Relaxed structures from a DFT study of these cases:
- bulk polar (Pca21) Hf0.5Zr0.5O2; ordered alloy, stress-free
- bulk CsCl-type RuAl; stress-free
- a shorted capacitor of polar (Pca21) Hf0.5Zr0.5O2 (001) between RuAl(110) electrodes; 8 cation planes thick, ordered alloy, CsCl-type RuAl strained to fit the film, abrupt single-domain model

They can include metastable forms, forms that only their symmetry keeps from distorting, and reference structures, such as a clean host or a free molecule. Many lattices were held, and may come from another functional. Learned potentials proposed many of the starting structures, and made any amorphous part.

A periodic stack of film and electrode (30 Al, 3 H, 24 Hf, 96 O, 30 Ru and 24 Zr atoms), relaxed in r2SCAN+rVV10 with its third lattice vector free:
207
Lattice="5.2453 0 0 0.0046 15.1053 0 -0.9219 -6.3583 31.0693" pbc="T T T"
Zr 2.497 7.684 0.014
Zr 2.452 12.619 0.013
Hf 5 15.024 0.119
O 0.756 1.602 0.699
O 3.499 6.034 0.692
O 0.806 6.652 0.67
O 3.391 10.98 0.651
O 0.738 11.645 0.723
O 3.355 0.962 0.755
O 1.429 4.036 1.144
O 4.068 3.562 1.168
O 4.049 8.646 1.229
O 1.363 14.049 1.161
O 1.391 9.024 1.278
O 4.003 13.594 1.278
Zr 2.771 -0.073 2.529
Hf 0.188 2.61 2.467
Zr 2.841 4.981 2.458
Hf 0.198 7.639 2.501
Zr 2.811 9.99 2.533
Hf 0.176 12.663 2.527
O 4.568 0.911 3.194
O 1.925 1.63 3.205
O 4.588 5.952 3.217
O 1.957 6.673 3.179
O 4.576 10.98 3.228
O 1.956 11.712 3.184
O 3.875 3.587 3.723
O 1.237 3.988 3.718
O 1.221 14.048 3.745
O 3.884 8.611 3.763
O 1.236 9.011 3.779
O 3.868 13.662 3.777
Hf 5.085 -0.083 5.033
Zr 2.47 2.616 5.022
Hf -0.144 4.936 5.016
Zr 2.475 7.626 5.047
Zr 2.478 12.667 5.05
Hf 5.096 9.964 5.051
O 3.326 0.885 5.694
O 0.703 1.616 5.729
O 3.339 5.908 5.701
O 0.706 6.641 5.728
O 3.327 10.941 5.707
O 0.697 11.681 5.722
O 1.395 -1.057 6.28
O 4.047 3.568 6.276
O 1.402 3.981 6.279
O 4.044 8.597 6.303
O 1.4 9.007 6.301
O 4.046 13.645 6.294
Zr 2.803 -0.076 7.561
Hf 0.19 2.616 7.553
Zr 2.817 4.953 7.562
Hf 0.196 7.639 7.567
Zr 2.812 9.979 7.577
Hf 0.185 12.679 7.556
O 4.582 0.906 8.24
O 1.951 1.647 8.226
O 4.591 5.93 8.247
O 1.967 6.681 8.219
O 4.585 10.968 8.249
O 1.959 11.715 8.21
O 3.878 -1.458 8.813
O 1.233 -1.052 8.809
O 3.888 3.573 8.815
O 1.243 3.987 8.823
O 3.892 8.602 8.833
O 1.246 9.017 8.829
Hf -0.156 -0.09 10.073
Zr 2.469 2.614 10.093
Hf -0.152 4.941 10.092
Zr 2.473 7.63 10.105
Hf -0.157 9.96 10.092
Zr 2.474 12.662 10.079
O 3.314 0.869 10.726
O 3.316 5.887 10.727
O 0.687 6.669 10.746
O 3.317 10.93 10.74
O 0.682 11.691 10.739
O 0.696 1.617 10.773
O 4.03 -1.466 11.337
O 1.386 -1.062 11.329
O 4.038 3.557 11.35
O 1.395 3.984 11.368
O 4.035 8.594 11.376
O 1.389 9.021 11.356
Hf 0.172 -2.446 12.573
Zr 2.792 -0.077 12.583
Hf 0.195 2.617 12.614
Zr 2.836 4.962 12.632
Hf 0.215 7.64 12.62
Zr 2.814 9.973 12.631
O 4.589 0.873 13.244
O 4.66 5.873 13.205
O 2.021 6.734 13.19
O 1.971 11.742 13.196
O 1.968 1.655 13.259
O 4.604 10.936 13.262
O 3.869 -1.473 13.87
O 1.22 -1.056 13.856
O 3.915 3.542 13.883
O 1.27 3.991 13.913
O 3.918 8.575 13.921
O 1.266 9.04 13.896
Zr 2.419 -2.442 15.085
Hf -0.203 -0.112 15.078
Zr 2.458 2.625 15.144
Hf -0.145 4.951 15.132
Hf -0.201 9.934 15.149
Zr 2.475 7.632 15.156
O 3.278 5.827 15.546
O 0.65 6.739 15.618
O 3.306 0.865 15.736
O 0.637 1.63 15.697
O 3.252 10.914 15.652
O 0.657 11.692 15.723
O 3.903 -1.47 16.443
O 1.282 -1.038 16.415
O 3.999 3.532 16.401
O 1.324 9.05 16.42
O 1.344 3.989 16.517
O 3.977 8.597 16.558
Hf 0.087 -2.452 17.537
Hf 0.168 2.512 17.548
Zr 2.744 -0.047 17.618
Zr 2.925 4.968 17.611
Hf 0.291 7.59 17.612
Zr 2.686 10.019 17.661
O -0.457 5.784 17.904
O 1.942 1.706 17.977
O 2.148 6.764 17.95
O 4.422 10.965 18.067
O 1.774 -3.3 18.358
O 4.516 0.825 18.351
H 3.819 3.273 18.74
H 0.764 9.438 18.734
H 1.2 -1.108 18.816
Ru 3.474 -3.547 19.942
Ru -0.091 -0.869 19.854
Ru -0.352 6.46 20.036
Al 2.242 6.517 19.995
Al 0.877 -3.587 20.137
Ru 1.645 1.578 20.089
Ru 3.258 4.024 20.132
Ru 1.659 8.999 20.065
Al 4.231 1.57 20.183
Al 4.265 8.966 20.226
Al 2.558 -0.975 20.344
Al 0.673 4.014 20.283
Ru 1.638 -2.299 22.119
Al 4.286 -2.254 22.083
Ru 3.289 7.727 22.14
Ru -0.111 10.335 22.117
Al 2.542 10.32 22.117
Al 0.767 0.227 22.153
Ru 3.421 0.288 22.214
Al 2.45 2.762 22.22
Ru 1.589 5.301 22.195
Al 4.213 5.259 22.22
Al 0.668 7.763 22.156
Ru -0.151 2.717 22.263
Al 0.768 -3.54 24.203
Ru 3.384 -3.526 24.17
Ru -0.112 -1.045 24.218
Al 2.504 -1.007 24.222
Ru 1.627 9.044 24.183
Al 4.241 9.051 24.155
Ru 1.586 1.488 24.258
Al 4.207 1.464 24.338
Al 0.731 4.031 24.291
Ru 3.352 4.007 24.264
Ru -0.139 6.537 24.277
Al 2.481 6.511 24.264
Ru -0.118 -4.807 26.225
Al 4.227 -2.326 26.241
Al 2.501 -4.781 26.26
Ru 1.632 -2.264 26.291
Al 0.705 0.246 26.316
Al 2.467 2.738 26.26
Al 4.25 5.256 26.336
Al 0.813 7.834 26.269
Ru 3.424 7.8 26.277
Ru 3.302 0.195 26.382
Ru -0.18 2.743 26.378
Ru 1.631 5.29 26.355
Al 0.806 -3.65 28.152
Al 4.159 9.216 28.154
Ru -0.283 -1.076 28.331
Ru 3.392 -3.448 28.397
Al 2.294 -0.965 28.434
Al 4.282 1.336 28.377
Ru 1.585 1.589 28.378
Al 0.544 4.044 28.408
Ru 3.19 4.045 28.365
Ru 0.131 6.5 28.366
Al 2.762 6.569 28.35
Ru 1.629 8.983 28.394
O -0.125 8.438 29.493
O -0.022 -2.905 29.652
O 3.277 2.187 29.674
O 2.503 -2.157 29.862
O 0.627 2.894 29.872
O 2.623 7.668 29.885
Zr 1.584 -3.725 31.015
Hf 4.227 -1.396 30.984
Hf 4.211 3.601 31.063

A periodic stack of film and electrode (30 Al, 3 H, 24 Hf, 96 O, 30 Ru and 24 Zr atoms), relaxed in r2SCAN+rVV10 with its third lattice vector free:
207
Lattice="5.2453 0 0 0.0046 15.1053 0 -0.3826 -5.9955 30.9852" pbc="T T T"
Hf 4.997 10.018 0.121
O 3.502 1.051 0.722
O 0.825 1.634 0.671
O 3.405 5.977 0.66
O 0.747 6.635 0.712
O 3.354 11.071 0.745
O 0.754 11.709 0.694
O 1.361 9.04 1.137
O 4.054 3.638 1.218
O 4.066 13.662 1.17
O 1.433 14.125 1.158
O 1.394 4.004 1.262
O 3.997 8.584 1.268
Zr 2.834 -0.018 2.469
Hf 0.197 2.624 2.49
Zr 2.812 4.98 2.52
Hf 0.173 7.644 2.509
Zr 2.771 10.016 2.515
Hf 0.19 12.692 2.471
O 4.59 0.942 3.219
O 1.945 1.658 3.199
O 4.571 5.97 3.231
O 1.947 6.691 3.185
O 4.567 10.994 3.183
O 1.927 11.719 3.194
O 1.214 9.03 3.73
O 3.874 13.681 3.716
O 1.236 14.077 3.713
O 3.878 3.599 3.757
O 1.229 3.998 3.774
O 3.86 8.644 3.768
Hf 5.104 -0.076 5.013
Zr 2.47 2.621 5.048
Hf 5.092 4.951 5.049
Zr 2.472 7.649 5.043
Hf 5.082 9.998 5.025
Zr 2.474 12.699 5.012
O 3.339 0.905 5.697
O 0.711 1.624 5.75
O 3.326 5.929 5.715
O 0.697 6.66 5.731
O 3.323 10.964 5.679
O 0.695 11.706 5.698
O 1.403 -1.038 6.253
O 4.041 3.587 6.307
O 1.397 3.997 6.313
O 4.041 8.62 6.292
O 1.393 9.029 6.275
O 4.05 13.663 6.261
Zr 2.802 -0.056 7.545
Hf 0.185 12.692 7.529
Hf 0.193 2.637 7.573
Zr 2.811 4.974 7.586
Hf 0.184 7.663 7.562
Zr 2.808 10 7.556
O 4.576 0.935 8.242
O 1.952 6.696 8.229
O 4.585 10.978 8.215
O 1.963 11.739 8.172
O 1.945 1.659 8.265
O 4.583 5.953 8.265
O 3.878 -1.433 8.785
O 1.233 -1.032 8.766
O 3.887 3.595 8.85
O 3.883 8.618 8.82
O 1.239 9.036 8.816
O 1.24 4.005 8.859
Hf 5.112 -0.071 10.046
Zr 2.481 12.67 10.048
Zr 2.468 2.646 10.122
Hf 5.085 4.965 10.118
Zr 2.46 7.66 10.106
Hf 5.076 9.982 10.079
O 3.354 0.921 10.732
O 3.299 10.93 10.688
O 0.663 11.731 10.666
O 0.721 1.615 10.849
O 3.31 5.916 10.765
O 0.681 6.684 10.764
O 4.052 -1.422 11.302
O 1.41 -1.038 11.261
O 4.044 3.587 11.406
O 1.392 4.013 11.409
O 4.014 8.606 11.358
O 1.375 9.044 11.355
Zr 2.782 -0.033 12.534
Hf 0.185 12.663 12.525
Hf 0.184 7.682 12.621
Zr 2.821 9.994 12.634
Hf 0.223 2.651 12.663
Zr 2.829 4.996 12.665
O 2.007 11.799 13.058
O 1.972 6.736 13.229
O 4.621 10.926 13.153
O 1.998 1.697 13.312
O 4.625 5.922 13.292
O 4.54 0.976 13.378
O 1.229 -1.004 13.737
O 3.861 -1.417 13.809
O 3.92 8.588 13.905
O 1.233 9.058 13.902
O 3.942 3.58 13.969
O 1.288 4.023 13.995
Zr 2.436 -2.456 15
Hf -0.168 -0.17 15.043
Zr 2.432 7.69 15.147
Zr 2.499 2.708 15.214
Hf 5.033 4.998 15.212
Hf 5.04 9.996 15.173
O 3.139 10.812 15.423
O 0.551 11.837 15.413
O 3.262 5.927 15.702
O 1.002 1.415 15.752
O 0.686 6.676 15.799
O 1.341 -1.093 16.181
O 3.765 1.151 16.255
O 3.94 -1.417 16.356
O 3.876 8.553 16.47
O 1.297 9.059 16.451
O 3.917 3.686 16.582
O 1.237 3.908 16.558
Hf 0.024 2.331 17.347
Hf 0.187 -2.45 17.437
Zr 2.783 10.166 17.522
O 4.766 10.714 17.535
Zr 2.591 -0.121 17.573
Hf 0.106 7.701 17.604
O 2.124 -3.036 17.682
Zr 2.645 5.055 17.791
O 1.877 1.758 18.261
O 4.635 5.797 18.25
O 1.922 6.953 18.277
O 0.625 -0.622 18.463
Ru 0.369 9.585 19.748
Ru 3.973 -0.508 19.756
Al 2.986 1.898 19.806
Al 4.923 4.586 19.831
Ru 2.155 -3.186 19.851
Ru 0.307 2.166 19.912
Ru 3.871 7.002 19.902
Al 1.381 -0.73 20.125
Al 1.318 7.142 20.08
Al 4.751 -3.047 20.229
Ru 2.285 4.438 20.173
Al 3.02 9.532 20.236
Ru 2.155 0.726 21.94
Ru 3.853 3.261 21.901
Ru 0.411 5.78 21.943
Al 3.051 -1.776 21.994
Al 4.77 0.744 21.991
Al 4.779 8.313 21.994
Al 1.233 10.765 22.035
Ru 3.857 -4.275 22.147
Ru 0.434 -1.796 22.134
Al 1.182 3.202 22.119
Al 3.05 5.869 22.117
Ru 2.141 8.289 22.08
Al 3.015 1.964 24.038
Al 4.757 4.507 24.023
Ru 2.126 -3.033 24.114
Al 1.317 -0.478 24.129
Ru 3.934 -0.539 24.076
Ru 0.382 1.971 24.111
Ru 2.145 4.498 24.077
Al 1.289 7.02 24.1
Ru 3.928 7.053 24.107
Ru 0.372 9.537 24.125
Al 4.753 -3.065 24.197
Al 2.988 9.551 24.164
Al 3.026 -1.766 26.113
Al 1.307 3.244 26.125
Ru 3.914 3.242 26.119
Ru 0.4 5.745 26.113
Al 3.021 5.773 26.146
Al 1.248 -4.305 26.204
Ru 3.839 -4.298 26.243
Ru 0.391 -1.786 26.223
Al 4.796 0.709 26.186
Ru 2.177 0.754 26.171
Ru 2.139 8.285 26.218
Al 4.758 8.273 26.158
Al 4.711 4.581 27.978
Al 1.282 6.914 28.021
Al 4.857 -3.127 28.174
Al 1.207 -0.514 28.24
Al 3.211 2.01 28.173
Ru 2.168 -2.953 28.267
Ru 3.798 -0.469 28.285
Ru 0.623 1.942 28.275
Ru 2.151 4.416 28.305
Ru 3.895 7.059 28.346
Ru 0.266 9.499 28.264
Al 2.851 9.571 28.285
H 4.772 0.757 29.185
H 3.309 5.617 29.207
H 4.579 -4.75 29.346
O 0.365 3.909 29.39
O 3.853 -2.439 29.576
O 0.531 7.576 29.587
O 1.188 -1.637 29.771
O 3.161 3.019 29.78
O 3.027 8.387 29.783
Zr 2.117 6.765 30.914
Hf 4.756 9.047 30.949
Zr 2.12 -3.304 30.952
Hf 4.76 -1.059 30.978
Zr 2.081 1.611 30.97
